* monoclinic (P21/c) Hf0.5Zr0.5O2 with Gd on 12.5% of the cation sites, Ti on 6.25% of the cation sites and compensating vacancies on 3.12% of the O sites, stress-free, one quasi-random Hf13Zr13Gd4Ti2O62 cell: HSE06 (remark: not checked against measurements) minimum pseudocubic lattice parameter 5.198 Å, b$_{pc}$ (a$_{pc}$ ≤ b$_{pc}$ ≤ c$_{pc}$) 5.209 Å, longest cell edge in the pseudocubic setting 5.337 Å
* P21/c-phase Hf$_{0.75}$Zr$_{0.25}$O$_{2}$ with an uncompensated oxygen-vacancy concentration of 6.25% of oxygen sites, stress-free, Hf$_{24}$Zr$_{8}$O$_{60}$ SQS supercell, one configuration: LDA (remark: not checked against measurements) minimum pseudocubic lattice parameter 5.035 Å, b$_{pc}$ (a$_{pc}$ ≤ b$_{pc}$ ≤ c$_{pc}$) 5.159 Å, longest cell edge in the pseudocubic setting 5.174 Å
* antipolar orthorhombic (Pbca) Hf$_{0.5}$Zr$_{0.5}$O$_{2}$ doped with 6.25 cat.% Ti, lattice-matched to the polar phase's (001) plane under 0% biaxial strain, own minimum-energy orientation, cation disorder from a single Hf$_{15}$Zr$_{15}$Ti$_{2}$O$_{64}$ SQS: LDA (remark: not checked against measurements) minimum pseudocubic lattice parameter 4.952 Å, b$_{pc}$ (a$_{pc}$ ≤ b$_{pc}$ ≤ c$_{pc}$) 4.976 Å, longest cell edge in the pseudocubic setting 5.185 Å
* monoclinic (P21/c) ZrO2 with Si on 18.8% of the cation sites, stress-free, one quasi-random Zr26Si6O64 cell: r2SCAN (remark: not checked against measurements; the monoclinic phase is strongly distorted; a more distorted form of the stress-free monoclinic phase is lower) minimum pseudocubic lattice parameter 5.053 Å, b$_{pc}$ (a$_{pc}$ ≤ b$_{pc}$ ≤ c$_{pc}$) 5.088 Å, longest cell edge in the pseudocubic setting 5.345 Å
* Hf$_{0.5}$Zr$_{0.5}$O$_{2}$ in the orthorhombic Pbcn structure with 3.12% Gd and 3.12% Ta substitution on the cation sublattice, stress-free, Hf$_{15}$Zr$_{15}$GdTaO$_{64}$ SQS supercell, one configuration: PBEsol (remark: not checked against measurements) minimum pseudocubic lattice parameter 4.956 Å, b$_{pc}$ (a$_{pc}$ ≤ b$_{pc}$ ≤ c$_{pc}$) 5.202 Å, longest cell edge in the pseudocubic setting 5.696 Å
* Al/Ta co-doped tetragonal Hf$_{0.5}$Zr$_{0.5}$O$_{2}$ (P42/nmc) with 6.25% Al and 6.25% Ta on the cation sites, lattice-matched to the polar phase's (001) plane under +2% biaxial strain, own minimum-energy orientation, cation disorder from a single Hf$_{14}$Zr$_{14}$Al$_{2}$Ta$_{2}$O$_{64}$ SQS: PBEsol (remark: not checked against measurements; the tetragonal cell is distorted, and is tetragonal only on average) minimum pseudocubic lattice parameter 5.020 Å, b$_{pc}$ (a$_{pc}$ ≤ b$_{pc}$ ≤ c$_{pc}$) 5.096 Å, longest cell edge in the pseudocubic setting 5.348 Å
* monoclinic (P21/c) phase of ZrO$_{2}$ doped with Ge at 6.25% of cation sites in a planar arrangement filling adjacent cation layers in sequence, perpendicular to the polar phase's c axis, fully relaxed Zr$_{30}$Ge$_{2}$O$_{64}$ supercell: LDA (remark: not checked against measurements) minimum pseudocubic lattice parameter 5.073 Å, b$_{pc}$ (a$_{pc}$ ≤ b$_{pc}$ ≤ c$_{pc}$) 5.131 Å, longest cell edge in the pseudocubic setting 5.269 Å
* titanium-doped tetragonal-phase Hf$_{0.5}$Zr$_{0.5}$O$_{2}$ (P42/nmc), doping level 37.5% of cation sites, stress-free, Ti$_{12}$Hf$_{10}$Zr$_{10}$O$_{64}$ SQS supercell, one configuration: r2SCAN+rVV10 (remark: not checked against measurements; the tetragonal cell is distorted, and is tetragonal only on average) minimum pseudocubic lattice parameter 4.949 Å, b$_{pc}$ (a$_{pc}$ ≤ b$_{pc}$ ≤ c$_{pc}$) 4.995 Å, longest cell edge in the pseudocubic setting 5.248 Å
* tetragonal P42/nmc Hf$_{0.5}$Zr$_{0.5}$O$_{2}$ with Al substituting 6.25% of the cation sites and charge-compensating vacancies on 1.56% of the O sites, lattice-matched to the polar phase's (001) plane under 0% biaxial strain, own minimum-energy orientation, cation disorder from a single Hf$_{15}$Zr$_{15}$Al$_{2}$O$_{63}$ SQS: r2SCAN (remark: not checked against measurements; the tetragonal cell is distorted, and is tetragonal only on average) minimum pseudocubic lattice parameter 5.030 Å, b$_{pc}$ (a$_{pc}$ ≤ b$_{pc}$ ≤ c$_{pc}$) 5.090 Å, longest cell edge in the pseudocubic setting 5.261 Å
* antipolar orthorhombic Pbca HfO$_{2}$ with a magnesium cation fraction of 3.12% and a compensating oxygen-vacancy concentration of 1.56% of O sites, stress-free, Hf$_{31}$MgO$_{63}$ SQS supercell, one configuration: PBEsol (remark: not checked against measurements) minimum pseudocubic lattice parameter 4.989 Å, b$_{pc}$ (a$_{pc}$ ≤ b$_{pc}$ ≤ c$_{pc}$) 5.057 Å, longest cell edge in the pseudocubic setting 5.211 Å
* Pbca HfO$_{2}$ doped with 6.25% Al on the cation sublattice, with 1.56% charge-compensating plus 1.56% uncompensated vacancies on the O sublattice, stress-free, Hf$_{30}$Al$_{2}$O$_{62}$ SQS supercell, one configuration: PBEsol (remark: not checked against measurements) minimum pseudocubic lattice parameter 4.980 Å, b$_{pc}$ (a$_{pc}$ ≤ b$_{pc}$ ≤ c$_{pc}$) 5.013 Å, longest cell edge in the pseudocubic setting 5.185 Å
* tetragonal P42/nmc ZrO$_{2}$ with Gd substituting 18.8% of the cation sites and charge-compensating vacancies on 4.69% of the O sites, stress-free, Zr$_{26}$Gd$_{6}$O$_{61}$ SQS supercell, one configuration: r2SCAN (remark: not checked against measurements; the tetragonal cell has distorted in this method; nearer to cubic than to tetragonal) minimum pseudocubic lattice parameter 5.172 Å, b$_{pc}$ (a$_{pc}$ ≤ b$_{pc}$ ≤ c$_{pc}$) 5.180 Å, longest cell edge in the pseudocubic setting 5.181 Å
* monoclinic Hf$_{0.5}$Zr$_{0.5}$O$_{2}$, space group P21/c, lattice-matched to the polar phase's (001) plane under +1% biaxial strain, own minimum-energy orientation, cation disorder from a single Hf$_{16}$Zr$_{16}$O$_{64}$ SQS: LDA (remark: not checked against measurements) minimum pseudocubic lattice parameter 5.047 Å, b$_{pc}$ (a$_{pc}$ ≤ b$_{pc}$ ≤ c$_{pc}$) 5.179 Å, longest cell edge in the pseudocubic setting 5.250 Å
* antipolar orthorhombic Pbca Hf$_{0.5}$Zr$_{0.5}$O$_{2}$ with an yttrium cation fraction of 6.25% and a compensating oxygen-vacancy concentration of 1.56% of O sites, lattice-matched to the polar phase's (111) plane under -3% biaxial strain, own minimum-energy orientation, cation disorder from a single Hf$_{15}$Zr$_{15}$Y$_{2}$O$_{63}$ SQS: r2SCAN+rVV10 (remark: not checked against measurements) minimum pseudocubic lattice parameter 4.976 Å, b$_{pc}$ (a$_{pc}$ ≤ b$_{pc}$ ≤ c$_{pc}$) 5.040 Å, longest cell edge in the pseudocubic setting 5.194 Å
* HfO$_{2}$:La (6.25 cat%) in the monoclinic P21/c phase with compensating V_O on 1.56% of sites, lattice-matched to the polar phase's (111) plane under +2% biaxial strain, own minimum-energy orientation, cation disorder from a single Hf$_{30}$La$_{2}$O$_{63}$ SQS: LDA (remark: not checked against measurements) minimum pseudocubic lattice parameter 4.925 Å, b$_{pc}$ (a$_{pc}$ ≤ b$_{pc}$ ≤ c$_{pc}$) 5.080 Å, longest cell edge in the pseudocubic setting 5.283 Å
* centrosymmetric orthorhombic (Pbcn) HfO$_{2}$ with Mg dopants on 3.12% of the metal sites and dopant-compensating vacancies on 1.56% of the O sites, lattice-matched to the polar phase's (001) plane under -3% biaxial strain, own minimum-energy orientation, cation disorder from a single Hf$_{31}$MgO$_{63}$ SQS: r2SCAN (remark: not checked against measurements) minimum pseudocubic lattice parameter 4.877 Å, b$_{pc}$ (a$_{pc}$ ≤ b$_{pc}$ ≤ c$_{pc}$) 5.082 Å, longest cell edge in the pseudocubic setting 5.810 Å
* antipolar orthorhombic Pbca HfO$_{2}$ with a zinc cation fraction of 9.38% and a compensating oxygen-vacancy concentration of 4.69% of O sites, stress-free, Hf$_{29}$Zn$_{3}$O$_{61}$ SQS supercell, one configuration: LDA (remark: not checked against measurements) minimum pseudocubic lattice parameter 4.963 Å, b$_{pc}$ (a$_{pc}$ ≤ b$_{pc}$ ≤ c$_{pc}$) 5.021 Å, longest cell edge in the pseudocubic setting 5.124 Å
* polar orthorhombic (Pca21) HfO2, clamped to the polar phase's (101) plane at -1% biaxial strain, in its own lowest orientation: r2SCAN+rVV10 (remark: not checked against measurements) minimum pseudocubic lattice parameter 4.968 Å, b$_{pc}$ (a$_{pc}$ ≤ b$_{pc}$ ≤ c$_{pc}$) 5.039 Å, longest cell edge in the pseudocubic setting 5.229 Å
* HfO$_{2}$ in the orthorhombic Pbcn structure with 12.5% Sc and 12.5% Ta substitution on the cation sublattice, stress-free, Hf$_{24}$Sc$_{4}$Ta$_{4}$O$_{64}$ SQS supercell, one configuration: PBEsol (remark: not checked against measurements) minimum pseudocubic lattice parameter 4.872 Å, b$_{pc}$ (a$_{pc}$ ≤ b$_{pc}$ ≤ c$_{pc}$) 5.185 Å, longest cell edge in the pseudocubic setting 5.708 Å
* antipolar orthorhombic (Pbca) HfO$_{2}$ doped with 6.25 cat.% Si, lattice-matched to the polar phase's (001) plane under 0% biaxial strain, own minimum-energy orientation, cation disorder from a single Hf$_{30}$Si$_{2}$O$_{64}$ SQS: r2SCAN+rVV10 (remark: not checked against measurements) minimum pseudocubic lattice parameter 4.988 Å, b$_{pc}$ (a$_{pc}$ ≤ b$_{pc}$ ≤ c$_{pc}$) 5.006 Å, longest cell edge in the pseudocubic setting 5.270 Å
* ZrO$_{2}$:Dy (18.8 cat%) in the monoclinic P21/c phase with compensating V_O on 4.69% of sites, stress-free, Zr$_{26}$Dy$_{6}$O$_{61}$ SQS supercell, one configuration: LDA (remark: not checked against measurements) minimum pseudocubic lattice parameter 5.159 Å, b$_{pc}$ (a$_{pc}$ ≤ b$_{pc}$ ≤ c$_{pc}$) 5.190 Å, longest cell edge in the pseudocubic setting 5.285 Å
* antipolar o-HfO$_{2}$ (Pbca) with uncompensated V_O on 4.69% of O sites, fully relaxed Hf$_{32}$O$_{61}$ supercell: LDA (remark: not checked against measurements) minimum pseudocubic lattice parameter 4.943 Å, b$_{pc}$ (a$_{pc}$ ≤ b$_{pc}$ ≤ c$_{pc}$) 4.967 Å, longest cell edge in the pseudocubic setting 5.181 Å
* non-polar orthorhombic (Pbcn) HfO2 with Ti on 6.25% of the cation sites, clamped to the polar phase's (001) plane at -1% biaxial strain, in its own lowest orientation, one quasi-random Hf30Ti2O64 cell: PBEsol (remark: not checked against measurements) minimum pseudocubic lattice parameter 4.949 Å, b$_{pc}$ (a$_{pc}$ ≤ b$_{pc}$ ≤ c$_{pc}$) 5.167 Å, longest cell edge in the pseudocubic setting 5.653 Å
* tetragonal (P42/nmc) HfO$_{2}$:Ta,N with Ta at a cation-site fraction of 6.25% and N at an anion-site fraction of 3.12%, stress-free, Hf$_{30}$Ta$_{2}$O$_{62}$N$_{2}$ SQS supercell, one configuration: PBEsol (remark: not checked against measurements; the tetragonal cell is distorted, and is tetragonal only on average) minimum pseudocubic lattice parameter 5.047 Å, b$_{pc}$ (a$_{pc}$ ≤ b$_{pc}$ ≤ c$_{pc}$) 5.078 Å, longest cell edge in the pseudocubic setting 5.201 Å